NbVB in I4/mmm, neutral N interstitial, 30-atom cell by r²SCAN+SOC → density of states within about 0.4 eV of the Fermi level 0.371 states/eV per atom
Rb₄OBr₂ in No. 139, (100) surface, 13.5 Å film by PBEsol → surface energy 0.15 J/m²
AlBNP in No. 156, (112̄0) surface, 6.3 Å film by BEEF-vdW → ionization energy 5.56 eV
4H-niobium diselenide by r²SCAN+D3(BJ) → lattice constant a 3.460 Å, lattice constant c 25.20 Å; vs expt.: a = 3.44, c = 25.24 Å (4Ha)
HgZn3S3Te in P3m1, (11-20) surface, 4.0 Å film by PBEsol → electron affinity 3.56 eV
ZnC₄H₂O₄ in No. 15, carbon-site phosphorus (P_C) (next to 1 H), 12.5% P by BLYP+U → net spin moment of the cell 1 μB, largest spin moment on one atom 0.298 μB
4H-silicon carbide in No. 186, silicon-site rhenium (Re_Si) (site 1 of 2), 1 in 16 by r²SCAN+SOC → calculated widest gap near the Fermi level 0.998 eV, calculated gap between filled and empty levels 0.000 eV; vs expt.: undoped SiC (4H, P63mc): band gap 3.25 eV (300 K)
Ta2W2S3Se5 in P3m1, neutral S vacancy (site 2 of 3), 36-atom cell, from the pure elements by optB88-vdW (remark: doubtful: it includes the strain energy of another functional's geometry) → formation energy 3.90 eV
Ta₂NbRu₂Cu in No. 99 by PET-OMat-S (machine-learned potential) (remark: doubtful: it relaxed to a cell whose proportions differ from the given one's by over 8%) → elastic constant C44 82.38 GPa, Poisson's ratio (Hill average) 0.381, longitudinal speed of sound in a polycrystal 4.773 km/s, transverse speed of sound in a polycrystal 2.090 km/s, elastic Debye temperature 280.4 K
SrIr₂Si₂ in No. 139, (100) surface, 16.4 Å film by PBEsol → work function 4.08 eV
TaMnGe in No. 189 by BLYP → density of states within about 0.4 eV of the Fermi level 0.701 states/eV per atom, spin polarisation near the Fermi level 12.76 %, largest spin moment on one atom 0.732 μB
Sc₂Hf₃N₄ in No. 164, hafnium-site lead (Pb_Hf) (3-fold site), 1 in 12 by BEEF-vdW → density of states within about 0.4 eV of the Fermi level 0.296 states/eV per atom
HfCoGe in No. 62, (100) surface, 9.6 Å film by HSE06 → density of states within about 0.2 eV of the Fermi level 0.348 states/eV per atom
rutile SnO2 in P42/mnm, Lu substituting for Sn, 1 in 8 by r²SCAN+D3(BJ)-ATM (remark: doubtful: the moment doesn't fit the electron count, so bands are partly filled on this k-mesh) → net spin moment of the cell 0.656 μB, largest spin moment on one atom 0.099 μB
BaCuP₂O₇ in No. 2, barium-site strontium (Sr_Ba), 1 in 4 by PBEsol → net spin moment of the cell 4 μB, largest spin moment on one atom 0.656 μB
VMoS₂TeSe in No. 6 by HSE06+D3(BJ) → largest spin moment on one atom 1.304 μB